| Compound | Symmetry | Case | Theory | Remark | Result |
|---|---|---|---|---|---|
| RuH₂(PF₃)₄(ads) → RuH₂(PF₃)₃(ads) + PF₃(ads) on RuAl(100) (Al termination, H precoverage 13.6 nm⁻²) | - | surface cell area 1.61 nm² | RPBE//rev-vdW-DF2 | only an estimate, as no saddle converged; the clean surface's value is doubtful | change in transition-state energy from the clean surface, with both energies relative to the gas 0.41 eV |
| otherwise clean GaAs(110) surface | - | reaction Cl* + H* → HCl(g) (recombinative desorption) at two bonded surface atoms (Ga-Cl and As-H), 1.35 nm² surface cell | transition-state theory on HSE06-D3(BJ)//r²SCAN+rVV10 | r2SCAN+rVV10 missed its lab check on barriers | log10(k/s⁻¹) at 400 °C 2.9; log10(k/s⁻¹) at 550 °C 4.8; log10(k/s⁻¹) at 700 °C 6.1 |
| cubic Zn₄SeS₃ | No. 215 | Cr in an interstitial position, ordered alloy, under the most favorable growth conditions for the defect, Δμ_Cr = -0.06 eV relative to the elemental phase | r²SCAN with HSE06 band edges | a lower state may be missing; not checked against measurements | ΔE_f(q = +2) with the Fermi energy at the VBM -0.57 eV; ΔE_f(q = +1) with the Fermi energy at the VBM 0.42 eV; ΔE_f(q = 0) with the Fermi energy at the VBM 3.33 eV; ΔE_f(q = -1) with the Fermi energy at the VBM 6.46 eV; ΔE_f(q = -2) with the Fermi energy at the VBM 10.24 eV; defect formation energy with E_F halfway between the VBM and CBM 1.93 eV |
| Ge-Si bond breaking by HF(aq) in SiGe modeled as a GeH₂(SiH₃)-SiH₃ cluster | - | 6 additional explicit water molecules, 1 M etchant, direct pathway without adduct formation | ωB97M-V/SMD//B3LYP-D4 | this method missed its lab check; the change with temperature is unreliable; ωB97M-V's barriers for Ge and SiGe are far above those from measured etch rates | ΔG‡ at 80 °C (maximum rise in G from the reactants or any prior minimum) 178.6 kJ mol⁻¹; base-10 logarithm of the per-bond Eyring rate in s⁻¹ at 80 °C and an etchant concentration of 1 mol L⁻¹ -13.5 |
| c-boron arsenide | - | Cu substituting for B, total magnetic moment 1 μB for q = -1 and 0 μB for q = -2 | r²SCAN + one-dimensional multiphonon theory with HSE06 coupling | other routes probably dominate; such values missed their lab check badly, and real capture can be far faster | direct MPE electron capture cross section at 300 K (initial charge -1) 2.3e-24 cm² |
| tetragonal zirconium silicate | No. 141 | vacant O site, charge +1, spin 1/2, about Cs symmetry, nucleus: O with 1 Si at 1.61 Å and 2 Zr at 2.15 to 2.30 Å, 1.61 Å from the atom with the most spin, mean of 2 alike | r²SCAN on HSE06 geometries | this charge is never the stable one; in a test radical the isotropic part was over 25% off the all-electron value | isotropic ¹⁷O hyperfine constant A_iso -31.6 MHz; uniaxial hyperfine constant b of the oxygen-17 nucleus (A∥ = a + 2b) -9.34 MHz |
| bilayer of WSiGeN4 (N-Si-N-W-N-Ge-N from the bottom) on WSiGeN4 (N-Ge-N-W-N-Si-N from the bottom) in AbBcBbA BaAcAaB stacking | - | sites labeled bottom to top, uppercase for anions and lowercase for cations | optB86b-vdW | not checked against measurements | calculated band gap E_g 1.6 eV |
| In₂SeTe (GaSe structure) bilayer, layers ordered Te-In-In-Se then Se-In-In-Te going up, under AbbA BccB → AbbA CaaC sliding | - | sites labeled bottom to top, uppercase for anions and lowercase for cations | r²SCAN+rVV10 | not checked against measurements | energy per unit length of a shear soliton (FK model) 0.727 eV/nm; tensile domain-wall energy per unit length in the FK model 1.209 eV/nm; width of a tensile domain wall in the Frenkel–Kontorova model 5.39 nm |
| a-WO₃ | - | one H2 molecule, single-cell bottleneck, center-to-nearest-atom distance 3.05 Å in the pristine glass, closest approach 3.07 Å between H and O | rev-vdW-DF2 on r²SCAN+rVV10 geometries | not checked against measurements; a learned potential made the glass; its cells are open ones, with large voids; a lower path may be missing; the top is approximate, as no saddle converged | bottleneck energy of the easiest permeation path through the glass, relative to the permeant in vacuum -0.07 eV |
| amorphous In-Ga-Zn-O (In:Ga:Zn = 1:3:2) | - | O atom (bonded to 2 Ga and 1 Zn; 3.69 Å from the defect) at an O vacancy (charge +2; the missing O was bonded to 1 In, 2 Ga and 1 Zn; nearest metals In at 2.0 Å, Ga at 2.3 Å, Zn at 2.4 Å, Ga at 2.4 Å and In at 2.7 Å) | HSE06 on r²SCAN geometries | such values missed their lab check; a learned potential made the glass; includes a lasting rearrangement of the glass | nuclear quadrupole coupling constant C_Q of ¹⁷O -4.87 MHz |
| otherwise clean Si(001)-2×1 | - | band of the Si-H stretch of SiH bonded to Ge and two Si (one mode per cell) at the reacting site before the step H* + Cl* → HCl(g) (at the two atoms of one dimer (Si-H and Ge-Cl)), 2.4 nm² cell | r²SCAN+rVV10 | not checked against measurements | IR intensity per cell from the dynamic dipole normal to the surface 10 km/mol |
| amorphous TiSi2O6 | - | one Ne atom, at one cell's bottleneck, in a ring of 3 Ti, 4 Si and 7 O atoms, centred 2.22 Å from the nearest atom of the undisturbed glass, closest contact Ne to O 2.40 Å | r²SCAN on r²SCAN+rVV10 geometries | not checked against measurements; a learned potential made the glass; counted from a lower form of the glass | energy barrier for diffusion along the easiest path through the glass (highest point minus lowest-energy site) 0.55 eV |